Calculated properties

At the r2SCAN on r2SCAN+rVV10 geometries level, a C atom (in a molecule with no bond to the surface; bonded to 2 C; one of 2 alike) of intact adsorbed 3-hexyne on amorphous SiO2 with 4.1 OH per nm² (coverage 0.69 per nm²) (remark: one small patch, and a learned potential made the glass; the surface is metastable, as it has a lower form) shows a Bader charge of C (ground state) of -0.15 e, a Bader charge of C (with the core hole, counting its charge) of -1.30 e and an adsorbate's gain of Bader electrons with the core hole (which overstates the charge transfer) of 0.09.